Computed values

β-Si3N4 (P63/m), Rh on Si's site, net spin 2 μB at charge -1 and 3 μB at charge -2 / r2SCAN + one-dimensional multiphonon theory with HSE06 coupling (remark: from an extrapolated curve; other routes probably dominate; such values missed their lab check badly, and real capture can be far faster) / direct multiphonon hole capture cross-section at room temperature, charge state -2 5.7e-23 cm²